First-principles data

Compound  System  Theory  Lowest optical phonon at the zone centre (negative if imaginary) [cm⁻¹]
wolframite-type TaGaO₄  +2.4% biaxial strain in the (001) plane, other dimensions held  r2SCAN meta-GGA  105.9